First-principles data

Compound, Space group, Method, Remark, Result
Mn-Co compound MnCo3, No. 225, DFT (r2SCAN), -, Mn 3d contribution to N(EF) in states per eV per Mn atom 0.29; Co 3d contribution to N(EF) in states per eV per Co atom 0.65
strontium cobalt silicide (SrCoSi2), No. 166, DFT (r2SCAN), -, bulk modulus 90 GPa
Zr-Pd-Al compound Zr6Pd7Al16, No. 225, DFT (r2SCAN), -, density of states at the Fermi level 0.26 per eV per atom
rubidium yttrium beryllium bromide (RbYBe2Br8), No. 148, hybrid DFT (HSE06), -, computed Eg (direct) 4.36 eV; computed band-gap energy (incl. SOC) 4.30 eV
CsRb2AgF4, Cmcm, DFT (r2SCAN), -, mean Bader atomic volume of cesium 36.3 Å3; mean Bader atomic volume of rubidium 25.6 Å3; mean Bader atomic volume of silver 21.0 Å3; mean Bader atomic volume of fluorine 17.6 Å3
huntite-type LaFe3(BO3)4, -, GW (G0W0@r2SCAN), -, computed energy band gap 3.75 eV
WTe2, Pmn21, r2SCAN+rVV10, -, first-neighbor distance r(W–Te) 2.71 angstrom
rubidium silver copper selenide (RbAg2CuSe2), No. 58, hybrid DFT (HSE06), -, computed Eg (direct) 1.55 eV; computed band-gap energy (incl. SOC) 1.34 eV
Sr5GeSb2, No. 62, r2SCAN+rVV10, -, stiffness coefficient c11 43.3 GPa; stiffness coefficient c12 21.7 GPa; stiffness coefficient c13 10.7 GPa; stiffness coefficient c22 70.1 GPa; stiffness coefficient c23 26.1 GPa; stiffness coefficient c33 54.7 GPa
Eu2ClF3, No. 115, DFT (r2SCAN), -, valence-band separation Ev1 − Ev2 within the VBM spin channel 0.00 eV
Ag3Au4, I4/mmm, DFT (r2SCAN), -, mean Bader atomic volume of silver 16.0 Å3; mean Bader atomic volume of gold 18.8 Å3
Ta-W compound Ta9W, No. 11, DFT (r2SCAN), -, total DOS at the Fermi energy calculated with SOC 1.12 per eV per atom; cohesive energy with SOC 7.54 eV per atom
La3RhIr, C2/m, DFT (r2SCAN), -, stiffness coefficient c44 22.9 GPa; stiffness coefficient c55 18.2 GPa; stiffness coefficient c66 16.1 GPa; stiffness coefficient c15 2.4 GPa; stiffness coefficient c25 1.2 GPa; stiffness coefficient c35 -5.2 GPa
Ag2As2Se5, C2/m, r2SCAN+rVV10, -, stiffness coefficient c46 -5.0 GPa
calcium nickel copper germanide (Ca2Ni4CuGe3), No. 115, DFT (r2SCAN), -, lightness (L*) 80; CIELAB a* 2; color parameter b* 4; chroma C* 4
silver antimonide (Ag5Sb3), No. 65, DFT (r2SCAN), -, average Ag Bader charge 0.02 e; average Sb Bader charge -0.04 e
cesium magnesium chloride (Cs2MgCl4), No. 62, r2SCAN+rVV10, -, stiffness coefficient c11 33.3 GPa; stiffness coefficient c12 10.3 GPa; stiffness coefficient c13 10.0 GPa; stiffness coefficient c22 27.0 GPa; stiffness coefficient c23 7.5 GPa; stiffness coefficient c33 20.9 GPa
K2Zr(C2O4)3·2H2O, No. 15, r2SCAN+rVV10, -, electron occupation of the 2p subshell per carbon atom 1.9; mean energy of the filled carbon 2p states measured from the valence band edge -6.42 eV; electron occupation of the 2p subshell per oxygen atom 4.7; mean energy of the filled oxygen 2p states measured from the valence band edge -3.29 eV
potassium niobium oxide (K4Nb2O7), No. 12, hybrid DFT (HSE06), -, computed Eg (direct) 5.53 eV; computed band-gap energy (incl. SOC) 5.53 eV
C4H5N5O2, No. 14, r2SCAN+rVV10 shifted to the HSE06 gap, -, long-wavelength limit of the optical refractive index n∞ 1.73; ε∞ 2.99; n(589 nm) 1.76; long-wavelength birefringence 0.360; refractive-index anisotropy at 589 nm 0.393; Abbe coefficient 30
magnesium chromium oxide (Mg2Cr3O8), No. 2, r2SCAN+U shifted to the HSE06 gap, -, refractive index at 589 nm in a direction 55° from the b axis 2.35; n(589 nm) at 36° from the a axis 2.62; refractive index at 589 nm in a direction 36° from the b axis 3.61
CrTiSnO6, P42nm, r2SCAN+U, -, EFG tensor eigenvalue Vzz for Cr -8.61 ×10²¹ V/m²; ηQ(Cr) 0.48; magnitude of e²qQ/h at the Cr site 31.2 MHz; highest ν_NQR(Cr) 16.2 MHz; EFG tensor eigenvalue Vzz for Ti 3.01 ×10²¹ V/m²; ηQ(Ti) 0.29
C10H10B2N4, P21/m, r2SCAN+rVV10, -, first-neighbor distance r(C–H) 1.06 angstrom; first-neighbor distance r(H–B) 1.20 angstrom; shortest C–C distance 1.21 angstrom; first-neighbor distance r(C–N) 1.33 angstrom
Zr-Cu-Al compound Zr2Cu2Al, No. 65, DFT (r2SCAN), "metallic, and in good metals electrons carry most of the heat", bulk-to-shear modulus ratio 2.48; longitudinal sound velocity vL 5.28 km s⁻¹; transverse elastic wave velocity vt 2.70 km s⁻¹; mean sound speed 3.03 km s⁻¹; characteristic Debye temperature Θ 352 K; minimum lattice thermal conductivity 0.90 W m-1 K-1